BEEF-vdW gives InBSb2 in P3m1 a computed E_gap of 0.00 eV.
r²SCAN gives neutral antisite Cr on the Ru sublattice (CrRu) in Cr2Ru in Fd-3m (calculated in a cell of 24 atoms) a density of states within about 0.4 eV of the Fermi energy of 0.914 states/eV per atom.
r2SCAN+D3(BJ) predicts that neutral antisite Ti on the Nb sublattice (TiNb) (next to 1 C and 5 N) in Ti3Nb2CN4 in I4mm (calculated in a cell of 50 atoms) has a density of states within about 0.4 eV of the Fermi energy of 0.389 states/eV per atom.
rVV10 gives ZrNb2Si2C5 in P3m1 a density of states within about 0.4 eV of the Fermi energy of 0.299 states/eV per atom.
GGA-PBEsol gives Ti4Co16CuNi3 in P-43m a volumetric mass density of 8.328 g/cc, a mean distance to the closest neighbouring atom of 2.414 Å, an a-axis length of 6.495 Å, an average distance from Cu to its 16 nearest neighbors of 2.736 Å and an average distance from Ni to its 16 nearest neighbors of 2.717 Å.
PET-OMat-S (machine-learned potential) predicts that the (0001) face of PtNi2Sn4 in R-3m (film 8.9 angstroms in thickness) has an E_surf of 0.81 J/m².
r²SCAN gives the (100) surface of LaRuNAs in P4/nmm (4.0 Å film) an E_vac − EF of 3.13 eV.
mBEEF gives the (110) face of MgPtIn in I4mm (film 14.7 angstroms in thickness) a density of states within about 0.2 eV of the Fermi energy of 0.350 states/eV per atom.
r²SCAN gives a neutral Rh interstitial (Rh_i) in CsRhSe2 in P-3m1 (36-atom supercell, elemental reference states) a ΔEf of 2.52 eV.
GGA-PBEsol gives Rh5CuAl4 in P4/mmm a formation enthalpy of -0.88 eV/atom.
r²SCAN gives P incorporated on the Se sublattice (PSe) in Cu3AsSe4 in P-43m (with 25% phosphorus) a density of states within about 0.4 eV of the Fermi energy of 0.445 states/eV per atom.
r²SCAN gives a neutral Ag monovacancy (VAg) (next to 2 Ag and 11 Co) in Co5NiAg2 in Cm (24-atom supercell, elemental reference states) (remark: doubtful: it includes the strain energy of another functional's geometry) a ΔEf of 0.53 eV.
DSH predicts that As incorporated on the O sublattice (AsO) in AgNCO in P21/m (substituted fraction x = 1/8) (remark: doubtful) has a computed max. energy gap near EF of 1.484 eV.
MACE-MPA-0 (machine-learned potential) predicts that La2NiSn4 in Amm2 has an average volume per atom of 26.4 Å3/atom.
LDA predicts that the (010) face of ZrIr6Al5 in Cmmm (film 18.8 angstroms in thickness) has an E_vac − EF of 5.08 eV.
HISS gives BaAgSF in P4/nmm a computed E_gap of 2.98 eV.